First-principles data

formula; symmetry; theory; ΔH_f [eV atom⁻¹]
Au3TaTe4; P-43m; r2SCAN+rVV10; -0.19
NaTlO2; R-3m; DFT (r2SCAN); -1.21